Computed values

We ran DFT (PBEsol) on Al$_{2}$ScBiO$_{6}$ (I-42m, #121) (pressurized to 8 GPa) and found that its m$_{e}$* is 0.30 m_e. We ran DFT-LDA on YSc4InN6 (Cm) and found that its m$_{e}$* is 0.27 m_e. We ran r²SCAN+rVV10 on Ga$_{7}$InSe$_{8}$ (P3m1, #156) and found that its m$_{e}$* is 0.14 m_e. We ran GLLB-SC on a nanosheet of ScSbSeTe$_{2}$ (ε$_{biax}$ = +1% in plane) and found that its m$_{e}$* is 0.32 m_e. We ran PBE+D3(BJ) on In$_{2}$SeS (P-6m2, #187) and found that its m$_{e}$* is 0.10 m_e. When Si2CO6 (C222) (at 2.5 GPa) is calculated with AM05, the m$_{e}$* is 0.69 m_e. When normal spinel cobalt gallate (+2% uniaxial deformation along [110], cell otherwise fixed) is calculated with DFT (PBE), the m$_{e}$* is 0.32 m_e. When LiLa2RuO6 (P21/c) is calculated with vdW-DF2, the m$_{e}$* is 1.49 m_e.